Compound & Symmetry & System & Method & Result \\
\hline
triclinic C11H8BrN3O & P-1, #2 & at 3 GPa & HSE06+D3 & computed smallest direct gap 3.121 eV \\
monoclinic SrClI & C2/m, #12 & - & vdW-DF2 & volume 38.9 Å³ per atom \\
Cd7S3Te4 & R3m & - & DFT-PBEsol & energy of formation -0.43 eV per atom \\
Hg7Se6Te & R3m & at 1 GPa & DFT (r2SCAN) & volume 29.9 Å³ per atom \\